First-principles data

PET-OMat-S (machine-learned potential) predicts that Y4Zn3Ga (space group R-3m) has a B_0 of 58 GPa.

DFT (PBEsol) gives NiGa2Al (space group Cmcm) a B_0 of 115 GPa.